formula; system; method; remark; initial-state In 1s core-level shift (CLS) from the mean In binding energy in the defect-free film [eV]; initial-state chemical shift of the In 1s XPS binding energy from the same atom's defect-free value [eV]
amorphous In-Ga-Zn oxide (In:Ga:Zn = 1:3:2); "In atom (bonded to 5 O and 1 H; to 6 O without the defect; 1.95 Å from the defect) at interstitial H (charge -1; as H on metal; nearest metals Zn at 1.9 Å, In at 1.9 Å, Ga at 2.6 Å, In at 2.8 Å and Zn at 2.8 Å)"; r²SCAN; "not checked against measurements; a learned potential made the glass; usually not the lowest form at this charge; includes a lasting rearrangement of the glass; without the cell's charged background, about 0.2 eV higher per unit of positive charge; with the core hole its sign may differ"; 0.16; 0.32
InGaZnO4 in the amorphous phase; "In atom (with a share of the trapped electrons; neighbours O at 2.10, 2.17, 2.31 and 2.33 Å; nearest metal Zn at 2.57 Å; 1.66 Å from the defect) at an O vacancy (charge 0; the missing O was bonded to 3 In and 1 Zn; nearest metals In at 1.7 Å, Zn at 1.7 Å, In at 2.3 Å, In at 2.6 Å and Ga at 3.6 Å)"; r²SCAN; "not checked against measurements; a learned potential made the glass; with the core hole its sign may differ"; 0.17; 0.04
amorphous In-Ga-Zn oxide (In:Ga:Zn = 10:1:1); "In atom (bonded to 7 O; to 6 O without the defect; 2.40 Å from the defect) at interstitial H (charge -1; as a hydroxyl; nearest metals Ga at 2.4 Å, In at 2.4 Å, Zn at 2.6 Å, In at 2.8 Å and In at 3.1 Å)"; r²SCAN; "not checked against measurements; a learned potential made the glass; metals trap two of the electrons, and in HSE06 such forms are almost never as stable as charge +1; includes a lasting rearrangement of the glass; without the cell's charged background, about 0.2 eV higher per unit of positive charge; with the core hole its sign may differ"; 0.37; 0.19
amorphous 3:1:1 indium-gallium-zinc oxide; "In atom (bonded to 6 O; to 7 O without the defect; 3.04 Å from the defect) at interstitial H (charge -1; as H on metal; nearest metals In at 2.0 Å, In at 2.0 Å, In at 2.8 Å, In at 2.9 Å and In at 3.0 Å)"; r²SCAN; "not checked against measurements; a learned potential made the glass; usually not the lowest form at this charge; includes a lasting rearrangement of the glass; without the cell's charged background, about 0.2 eV higher per unit of positive charge; with the core hole its sign may differ"; 0.20; -0.04